We ran OFR2 on YPd5Sn (P4/mmm) and found that its electronic DOS in a window of about ±0.2 eV centered on the Fermi energy is 0.183 states/eV per atom.

When Y2Ru2Zn (Immm) (applied [010]–[100] shear of +1.2%) is calculated with DFT (PBEsol), the electronic DOS in a window of about ±0.2 eV centered on the Fermi energy is 0.847 states/eV per atom, the E_strain is 0.381 meV per atom and the stress in shear is 0.535 GPa.

We ran DFT-LDA on TaGeSe2 (P-6m2) and found that its electronic DOS in a window of about ±0.2 eV centered on the Fermi energy is 0.427 states/eV per atom and its average Fermi velocity is 4.320 10⁵ m/s.

When Heusler MnCo2Sn is calculated with MN15-L, the electronic DOS in a window of about ±0.2 eV centered on the Fermi energy is 0.711 states/eV per atom, the average Fermi velocity is 3.688 10⁵ m/s, the spin polarisation of the electronic states near the Fermi level is -46.71 % and the largest local spin magnetic moment μ_spin is 3.798 μ_B. Experiment gives MnCo2Sn (Fm-3m) an ordered moment of 4 μB (L2_1, for Mn).

When Ni3PdC (Pm-3m) is calculated with AM05+SOC, the electronic DOS in a window of about ±0.2 eV centered on the Fermi energy is 1.218 states/eV per atom.

We ran SOGGA11 on CaHfCu4Al2 (P-6m2) and found that its electronic DOS in a window of about ±0.2 eV centered on the Fermi energy is 0.482 states/eV per atom.

We ran HISS on CaPtCu2 (R3m) (in the unit cell of CaNiCu2) and found that its electronic DOS in a window of about ±0.2 eV centered on the Fermi energy is 0.290 states/eV per atom and its average Fermi velocity is 7.986 10⁵ m/s.

When YIrP (P-62m) is calculated with DFT (PBEsol), the electronic DOS in a window of about ±0.2 eV centered on the Fermi energy is 0.460 states/eV per atom, the shear modulus (VRH average) is 54.05 GPa, the Young's modulus E in the Hill approximation is 147.2 GPa, the elastic modulus C11 is 251.6 GPa, the elastic modulus C12 is 155.8 GPa and the elastic modulus C13 is 122.1 GPa.

When ZrRhPtIn (I-4m2) is calculated with HSE12s, the electronic DOS in a window of about ±0.2 eV centered on the Fermi energy is 0.126 states/eV per atom.

When Sc2AsSe (P6_3/mmc) is calculated with r2SCAN meta-GGA, the electronic DOS in a window of about ±0.2 eV centered on the Fermi energy is 0.492 states/eV per atom.

When Hf3Te2 (I4/mmm) is calculated with r2SCAN+rVV10, the electronic DOS in a window of about ±0.2 eV centered on the Fermi energy is 0.432 states/eV per atom.

We ran DFT (PBEsol) on V4Cr (R-3m) and found that its electronic DOS in a window of about ±0.2 eV centered on the Fermi energy is 1.367 states/eV per atom.

When V2MoS5Te (P3m1) is calculated with rVV10, the electronic DOS in a window of about ±0.2 eV centered on the Fermi energy is 0.399 states/eV per atom, the spin polarisation of the electronic states near the Fermi level is -56.35 % and the largest local spin magnetic moment μ_spin is 0.739 μ_B.

We ran optPBE-vdW on NbCd3 (Pm-3m) and found that its electronic DOS in a window of about ±0.2 eV centered on the Fermi energy is 0.472 states/eV per atom and its average Fermi velocity is 4.396 10⁵ m/s.

When AlTi5 (P-6m2) (at 10 GPa) is calculated with optB88-vdW, the electronic DOS in a window of about ±0.2 eV centered on the Fermi energy is 0.947 states/eV per atom.

We ran HSE06 hybrid DFT on PdAu3N (Pm-3m) and found that its electronic DOS in a window of about ±0.2 eV centered on the Fermi energy is 0.047 states/eV per atom, its shear modulus (VRH average) is 38.95 GPa, its Young's modulus E in the Hill approximation is 107.5 GPa, its elastic modulus C11 is 226.0 GPa, its elastic modulus C12 is 112.2 GPa and its elastic modulus C44 is 30.08 GPa.

We ran WC on CaSn4 (I4/mmm) and found that its electronic DOS in a window of about ±0.2 eV centered on the Fermi energy is 0.564 states/eV per atom.

When ScZr2AgCu2Al3 (Amm2) is calculated with SCAN+rVV10, the electronic DOS in a window of about ±0.2 eV centered on the Fermi energy is 0.482 states/eV per atom.

When FeNi3Al4 (P4/mmm) (biaxial ε∥ = -1.2%, (100) plane) is calculated with rev-vdW-DF2, the electronic DOS in a window of about ±0.2 eV centered on the Fermi energy is 0.608 states/eV per atom, the E_strain is 2.449 meV per atom and the avg. in-plane stress (+ = tension) is -2.582 GPa.

We ran r2SCAN meta-GGA on ZrWCoSi2 (I-4m2) (biaxial ε∥ = +3%, (110) plane) and found that its electronic DOS in a window of about ±0.2 eV centered on the Fermi energy is 0.584 states/eV per atom, its spin polarisation of the electronic states near the Fermi level is -14.55 %, its largest local spin magnetic moment μ_spin is 1.694 μ_B, its E_strain is 30.04 meV per atom and its avg. in-plane stress (+ = tension) is 10.08 GPa.

When Nb6SbAl (Pm-3) (in the unit cell of Nb6WAl) is calculated with rev-vdW-DF2, the electronic DOS in a window of about ±0.2 eV centered on the Fermi energy is 1.346 states/eV per atom.

When RePt3 (I4/mmm) is calculated with DFT-LDA, the electronic DOS in a window of about ±0.2 eV centered on the Fermi energy is 0.637 states/eV per atom and the average Fermi velocity is 5.336 10⁵ m/s.

When ScMoV4 (F-43m) is calculated with DFT-LDA, the electronic DOS in a window of about ±0.2 eV centered on the Fermi energy is 1.769 states/eV per atom.

When YPt (Cmcm) is calculated with WC, the electronic DOS in a window of about ±0.2 eV centered on the Fermi energy is 0.702 states/eV per atom and the average Fermi velocity is 4.640 10⁵ m/s.

When AgInSn (P6_3mc) is calculated with DFT-LDA, the electronic DOS in a window of about ±0.2 eV centered on the Fermi energy is 0.434 states/eV per atom.

We ran DFT (PBEsol) on MgLaNi2P2 (P-3m1) and found that its electronic DOS in a window of about ±0.2 eV centered on the Fermi energy is 0.478 states/eV per atom.

When CaZnGe (F-43m) (on the lattice of CaZnSn) is calculated with r2SCAN meta-GGA, the electronic DOS in a window of about ±0.2 eV centered on the Fermi energy is 0.077 states/eV per atom.

We ran r2SCAN+SOC on ordered W1.5Mo0.5Ru (Cmmm) and found that its electronic DOS in a window of about ±0.2 eV centered on the Fermi energy is 0.764 states/eV per atom.

When Ba2IrCu (R3m) (+1.5% biaxial strain in (0001), no Poisson relaxation) is calculated with r2SCAN meta-GGA, the electronic DOS in a window of about ±0.2 eV centered on the Fermi energy is 0.489 states/eV per atom, the E_strain is 4.633 meV per atom and the avg. in-plane stress (+ = tension) is 1.352 GPa.

We ran SCAN on NbRh (P4/mmm) (applied [100]–[001] shear of +2.4%) and found that its electronic DOS in a window of about ±0.2 eV centered on the Fermi energy is 0.772 states/eV per atom, its average Fermi velocity is 6.365 10⁵ m/s, its E_strain is 2.847 meV per atom and its stress in shear is 2.443 GPa.

We ran HSEsol+SOC on La2Si2Te (R-3m) and found that its electronic DOS in a window of about ±0.2 eV centered on the Fermi energy is 0.272 states/eV per atom.

When TaF4 (I4/mmm) (-2% biaxial strain in the (001) plane) is calculated with HSE06+D3(BJ), the electronic DOS in a window of about ±0.2 eV centered on the Fermi energy is 0.225 states/eV per atom, the E_strain is 13.21 meV per atom and the avg. in-plane stress (+ = tension) is -8.360 GPa.